bare TiN(100), reaction [C4H9O3P]H* + MoOCl4 → [C4H9O3P]MoOCl3* + HCl at a full inhibitor layer of butylphosphonic acid (bound by BuPO3H2 → PC4H10O3* + ½ H2; 5.6 per nm²), less one molecule per cell,, 1.78 nm² cell by optB88-vdW//r²SCAN+rVV10 (remark: not checked against measurements) => transition-state energy referenced to the reactants at infinite separation -0.20 eV, E(adsorbed products) − E(separated reactants) -1.42 eV, overall reaction energy, separated reactants to separated products -0.92 eV
amorphous InGaZnO4, Ga atom (bonded to 5 O; 3.99 Å from the defect) at an O vacancy holding two H (charge 0; as two H on metals; the missing O was bonded to 1 In and 2 Ga; nearest metals Ga at 2.0 Å, Ga at 2.0 Å, In at 2.4 Å, Zn at 2.9 Å and Zn at 3.0 Å) by r2SCAN (remark: not checked against measurements; a learned potential made the glass; with the core hole its sign may differ) => initial-state ΔBE(Ga 1s) vs. the Ga mean in the defect-free film 0.50 eV, initial-state Ga 1s core-level binding energy shift relative to the same atom in the defect-free structure 0.24 eV
OH-terminated amorphous HfO2 (6.7 OH nm⁻²), methoxo(methyl)bis(methylcyclopentadienyl)hafnium adsorbed on a full inhibitor layer of aniline (bound by aniline + OH* → C6H6N* + H2O; 4.2 per nm²), lateral cell area: 1.19 nm² by transition-state theory on ωB97M-V//r²SCAN+rVV10 (remark: not checked against measurements; one patch of a glass that a learned potential made; with estimated vibrations) => Arrhenius desorption activation energy of the intact molecule at 250 °C 0.83 eV, base-10 logarithm of the rate constant for desorption of the intact molecule in s⁻¹ at 150 °C 8.9, base-10 logarithm of the rate constant for desorption of the intact molecule in s⁻¹ at 250 °C 10.8, base-10 logarithm of the rate constant for desorption of the intact molecule in s⁻¹ at 350 °C 12.1
(0001) surface of 4H-SiC with every top-layer Si atom terminated by a single OH, Mo atom (in ClMoO2; bonded to 2 O and Cl, and to 3 O of the surface) of the adsorbed product of the step O-H* + MoO2Cl2 → O-MoO2Cl* + HCl, coverage = 1.02/nm2 by r²SCAN on r²SCAN+rVV10 geometries (remark: an idealized termination; the product may have lower forms; less sure, as electrons probably drifted into a level that the hole pulls down) => Mo Bader charge (core-hole state, incl. hole charge) 2.34 e, gain in QTAIM electron population of the adsorbate due to the core hole (exaggerates the charge transfer) 0.46
the gas-phase dissociative electron attachment e⁻ + In(OH) → In⁻ + OH by PBE0-D3(BJ)//ωB97X-D3(BJ) (remark: not checked against measurements; an atom's spin-orbit lowering may be too small) => thermochemical threshold at 0 K 3.51 eV
orthorhombic NiPt2Ge (Fmmm), r2SCAN-relaxed structure, a < b < c by PBEsol => ballistic-limit conductance per cross-sectional area, current crossing the (111) plane 0.160 ×10¹⁵ S/m²
rutile titanium dioxide (P4_2/mnm), Cu(Ti), charge -2, spin 1/2, about C2h symmetry, nucleus: Ti with 6 O at 1.85 to 2.12 Å, 3.44 Å from the atom with the most spin, mean of 2 alike by r²SCAN on HSE06 geometries (remark: not checked against measurements) => ⁴⁷Ti quadrupolar coupling constant -12.9 MHz
the aqueous equilibrium [Ti(OH)(H2O)5]²⁺ ⇌ [Ti(OH)2(H2O)4]⁺ + H⁺ by LC-ωPBE-D3(BJ)/SMD//B3LYP-D4 with no outer waters and a literature proton hydration energy (remark: the same calculation in ωB97M-V/SMD missed its lab check; the method's mean absolute error on like measurements is 4.1 log units) => acid dissociation exponent at 25 °C 5.2
N on O's site in amorphous In-Ga-Zn oxide (In:Ga:Zn = 1:4:1), at an O site originally bonded to Ga at 1.81 Å, Ga at 1.93 Å, Ga at 1.94 Å by HSE06 (relaxed in HSE06) (remark: a learned potential made the glass; not checked against measurements, and a related check on crystals missed; one site in one model) => (+1/0) donor level below the conduction band 1.11 eV, (+1/0) donor level above the valence band 2.14 eV
CF3C(O)CC(CF3)O(ads) on Al-terminated CuAl2(001), θ phase by r²SCAN+rVV10//rev-vdW-DF2 (remark: the same calculation in rev-vdW-DF2 missed its lab check) => ΔE_form (ref. H2O(g), CH4(g), HF(g), H2(g)) 7.97 eV
gas-phase reaction InBr⁻ → In⁻ + Br by ωB97M-V//ωB97X-D3(BJ) (remark: not checked against measurements; an atom's spin-orbit lowering may be too small) => reaction energy for dissociation at 0 K 4.07 eV
tetragonal (P42/nmc) Hf0.5Zr0.5O2, clamped to the polar phase's (111) plane at -1% biaxial strain, in its own lowest orientation, one quasi-random Hf16Zr16O64 cell by r²SCAN+rVV10 (remark: not checked against measurements) => theoretical band gap 4.80 eV
the aqueous cleavage of the Si-O bond of Si(CH3)3-OSi(OH)3 (a cluster model of a silylated oxide or low-k film) by NH2O⁻, 3 further explicit waters, etchant at 1 mol/L, associative path by PBE0-D3(BJ)/SMD//B3LYP-D4 (remark: this method missed its lab check) => ΔG‡(25 °C, largest rise from reactants or any earlier minimum) 102.3 kJ/mol, log10 of the per-bond transition state theory rate in s⁻¹ at 25 °C in 1 M etchant -5.1
3C-SiC (space group F-43m) with 0.926% of the C atoms replaced by Sn (4.5×10²⁰ cm⁻³), regularly spaced neutral dopants, constrained to the pristine r2SCAN cell, no SO coupling by r2SCAN (remark: not checked against measurements) => energy shift of the top of the valence band on doping, with the cores of the host atoms lined up -0.082 eV, retained spectral weight at the valence band maximum (VBM) 84 %, VBM weight on Sn 1.3 %, energy shift of the bottom of the conduction band on doping, with the cores of the host atoms lined up -0.010 eV, remaining spectral weight at the bottom of the conduction band 98 %, Sn character at the bottom of the conduction band 1.2 %
AuCl⁺ + CO dissociation channel of isolated AuCl(CO)⁺ by ωB97M-V//ωB97X-D3(BJ) (remark: not checked against measurements) => reaction energy for dissociation at 0 K 2.11 eV
bare C54-TiSi2(001), Co atom (bonded to 7 C, and to Si and Ti of the surface) of intact adsorbed CoCp(CO)2, coverage 0.64 per nm² by r²SCAN ΔSCF on r²SCAN+rVV10 geometries (remark: its lab check passed, but had no case like this; the thin slab distorts; the surface is metastable, as it has a lower form; its calibration, in a metal, may not carry over; at best metastable, as a reacted form is lower; a bond of the surface opens; less sure for a transition metal in a compound) => E_B(Co 2p3/2) (E_F = 0, calibrated to one experimental line) 779.43 eV
gas-phase dissociative ionization e⁻ + InCl2(NEt2) → InCl(NEt2) + Cl⁺ + 2 e⁻ by ωB97M-V//ωB97X-D3(BJ) (remark: not checked against measurements) => thermochemical threshold at 0 K 16.70 eV
gas-phase ligand-exchange reaction HfF4 + TiCl4 → HfClF3 + TiCl3F by r²SCAN-D4//ωB97X-D3(BJ) (remark: not checked against measurements) => ΔH of reaction at 298 K -3.5 kJ/mol
N2H4(ads) → NH2NH(ads) + H(ads) on Mo(110) at a Cl precoverage of 8.9 nm⁻², simulation cell of 1.12 nm² in the surface plane by RPBE//rev-vdW-DF2 (remark: not checked against measurements; the layer rearranges into a higher form than its reference, and a lower one may exist) => energy change of the surface reaction, each species adsorbed on its own -0.21 eV
amorphous Si3N4 with surface densities of 4.3 NH2 and 4.3 NH per nm², tetrakis(dimethylamido)hafnium adsorbed on a full inhibitor layer of acetylacetone (enol) (bound by Hacac + NH2* → C5H7O2* + NH3; 3.4 per nm²), lateral cell area: 1.16 nm² by optB88-vdW//r²SCAN+rVV10 (remark: not checked against measurements; one patch of a glass that a learned potential made; the slab has a lower form) => adsorption energy for molecular (undissociated) adsorption, negative if favorable -1.17 eV
a 2-atom Rh cluster on W(110), lowest form found, unreacted with the surface by RPBE (remark: the same calculation in r2SCAN+rVV10 missed its lab check) => cluster binding energy per atom vs. separated adatoms on the surface (positive = bound) -0.01 eV, energy to remove one atom from the cluster as an isolated adatom -0.02 eV, E_f/atom, referenced to the bulk metal -0.76 eV, E_b/n relative to isolated gas-phase atoms (positive = bound) 5.75 eV
TiN(111), with a full layer of NH in the places of the next N versus amorphous HfO2 with 6.7 OH per nm², initial uptake of MoO2Cl2 after the inhibitor butanethiol (100 Pa; a full layer wherever it stays), 10 Pa precursor partial pressure by transition-state theory on rev-vdW-DF2//r²SCAN+rVV10 (no better than guessing on published processes) (remark: this method missed its lab check on sticking probabilities; first steps on ideal surfaces, not a film's selectivity; one patch of a glass that a learned potential made; the limits are for a further step that takes 1 s or no time; this approach missed its lab check on selectivity) => lower limit of log10 of the uptake rate on NH-covered TiN over that on HfO2 (250 °C) -6.0, upper limit of log10 of the uptake rate on NH-covered TiN over that on HfO2 (250 °C) 0.9
(Ca, Ti)-codoped w-GaN with Ca on 12.5% and Ti on 12.5% of cation sites, zero stress, one Ga36Ca6Ti6N48 SQS supercell, coherent switching path through the planar layered-hexagonal structure by r²SCAN+rVV10 (remark: this method missed its lab check; real films switch at far lower fields) => intrinsic coercive field for forward switching, from the steepest slope of the energy path 28.7 MV/cm, intrinsic coercive field from the maximum slope of the switching path, backward 28.6 MV/cm
Ti(N(CH3)2)4 adsorbed on Al-terminated γ-TiAl(110) by detailed balance with unit sticking on optB88-vdW//rev-vdW-DF2 (remark: the same calculation in rev-vdW-DF2 missed its lab check on binding energies) => log10 of the rate constant for desorption in s⁻¹ at 200 °C 5.1, log10 of the rate constant for desorption in s⁻¹ at 300 °C 8.1, log10 of the rate constant for desorption in s⁻¹ at 400 °C 10.2